Compound; Symmetry; Case; Theory; Remark; Electron affinity [eV]; experimental value
HfS₂; -; Se substitutional on S in a sheet, 1 of 24 replaced; LDA; -; 5.38; -
Sr2YSbO6; R-3; (11-20) surface, 8.8 Å film; HSE06; -; 2.63; -
ordered CdS₀.₈Se₀.₂ (100); I4̄; t_film = 4.6 Å; PBEsol; -; 4.64; -
ferroelectric orthorhombic HfO₂ (110); -; t_film = 7.2 Å; PBEsol; -; 1.93; HfO2 (phase not stated): electron affinity = 2.5 eV
Ag₂SiS₃ (100); Cmc2₁; t_film = 17.1 Å; r2SCAN; -; 3.89; -
CsAlCl₄ (100); Pnma; t_film = 5.8 Å; LDA; -; 2.27; -
CuVO₃ (010); Cm; t_film = 9.4 Å; HSE06; -; 4.61; -
MoSTe; Pmmn; sheet, 1-layer slab; LDA; -; 4.17; -
PtS2; Pbca; sheet, 2 layers; rev-vdW-DF2; -; 4.15; -
Li₃SbO₄ (010); P2/c; t_film = 12.2 Å; HSE06; -; 3.80; -
BaCaSn (001); Pnma; t_film = 4.8 Å; r2SCAN; -; 1.59; -
MgBeCd₂Te₄ (010); Cm; t_film = 11.0 Å; BLYP; -; 3.36; -
Bi2Sb2Se3Te3; -; neutral Sb-on-Te antisite (6-fold site) in a sheet, 20-atom cell; HSE06; -; 5.05; -
RbIO₃ (110); Pmn2₁; t_film = 10.9 Å; LDA; -; 2.69; -
LiBaGaP₂ (100); C2/m; t_film = 5.4 Å; LDA; -; 3.09; -
Ca2GaGeAs; P21/m; (010) surface, 4.1 Å film; HSE06; -; 2.19; -
BaCu₂P₄ (010); Fddd; t_film = 5.0 Å; HSE06; -; 3.40; -
In₃PAs₂ (100); Imm2; t_film = 8.5 Å; r2SCAN; -; 3.94; -
Ga₃BN₂P₂ (112̄0); P3m1; t_film = 5.0 Å; r2SCAN+SOC; -; 4.25; -
Cs₅HBr₄ (110); I4/mmm; t_film = 10.7 Å; mBEEF; -; 0.94; -
Sr₂AlGeP (010); P2₁/m; t_film = 12.7 Å; LDA; -; 2.86; -
Be2Zn3SSe4; I-4m2; (100) surface, 7.6 Å film; HSE06; -; 3.02; -
ZnSn₃O₄; -; sheet; PBEsol; doubtful; 2.54; -
In2GaPSb2; I-4m2; (100) surface, 4.4 Å film; HISS; -; 3.72; -